compound; symmetry; functional; theoretical fundamental gap including spin–orbit effects [eV]
YHI; No. 166; HSE06; 0.00
Al3ReCe2; No. 194; r²SCAN; 0.00
PtIrYSi2; No. 129; r²SCAN; 0.00
Mg2AuN; R-3m; HSE06; 0.00
Bi2In6Ca; No. 12; r²SCAN+rVV10; 0.00
TaHf3N2; No. 63; HSE06; 0.00
WZr5; No. 8; r²SCAN; 0.00
Hf2Ga2Al; C2/m; r²SCAN; 0.00
BiIn3Pt4Ba2; No. 115; r²SCAN; 0.00
Ga2Pd7Hf; No. 139; r²SCAN; 0.00
ordered Hf0.5Ti0.5Si; No. 31; HSE06; 0.00
Hf3Ir2Au3; P-62m; r²SCAN; 0.00
ScBa3Te5; No. 193; HSE06; 0.00
Cr4Rh4Ir5; I4/m; r²SCAN; 0.00
Al5CuW2; No. 123; r²SCAN; 0.00
MgIrB; P-6m2; r²SCAN; 0.00